First-principles data

According to PBE0-D3(BJ), the gas-phase reaction Sc(MeCp)3 → Sc(MeCp)2 + MeCp (remark: not checked against measurements) has an enthalpy of bond dissociation at 298 K of 281.4 kJ/mol and a molar reaction entropy Δ_rS_m at 298 K and 1 bar of 220 J/(mol K).
According to CCSD(T)//PBE0-D3(BJ), the gas-phase reaction CrO2Et2 → CrO2Et + Et (remark: a large T1 diagnostic) has an enthalpy of bond dissociation at 298 K of 198.7 kJ/mol.